Computed values

Within AM05, the (100) facet of AuRhFe2 [No. 139] (7.6 Å slab) (remark: doubtful: it includes the strain energy of another functional's geometry) is found to have a surface formation energy of 2.39 J/m^2.
Within DFT-r2SCAN, Zr8Pt2In3Ga3 [I4/mmm] is found to have a formation enthalpy of -0.61 eV per atom.
The (010) facet of SnIn5Au3 [No. 44] (13.9 Å slab) was studied in MACE-MPA-0 (machine-learned potential), where its surface formation energy equals 0.50 J/m^2.
Within DFT (LDA), SrCsSbBr6 [No. 149] is found to have a calculated direct band gap of 3.077 eV.